Calculations on MoKCs2F6 (Fm-3m) with N12 yield a calculated widest gap near the Fermi level of 1.634 eV and a calculated gap between filled and empty levels of 1.634 eV.
With HSE06 hybrid DFT, we obtain for SnPb6Te7 (R-3) a calculated widest gap near the Fermi level of 1.026 eV and a calculated gap between filled and empty levels of 1.026 eV.
With GW (G0W0 from r²SCAN), we obtain for Nb2Mg3O7F (P1) (short dopant–dopant distance) a calculated widest gap near the Fermi level of 3.157 eV and a calculated gap between filled and empty levels of 2.335 eV.
With HSE06 hybrid DFT, we obtain for a Na dopant on a Sr site in orthorhombic perovskite SnSrO3 (Pnma) (substituted fraction x = 1/8) a calculated widest gap near the Fermi level of 3.555 eV and a calculated gap between filled and empty levels of 0.000 eV. Experimentally, undoped SnSrO3 (Pnma) has a band gap of 4.0 eV (approximate value).